Crystal, Symmetry, Functional, Result
Al2Ga2N3Sb, Amm2, PBEsol, ΔEf -0.31 eV per atom
Br4CrRb2, I4/mmm, PBEsol+DMFT, largest local d moment surviving at long times in the paramagnet 3.968 Bohr magnetons; maximum instantaneous local moment of a d shell 4.035 Bohr magnetons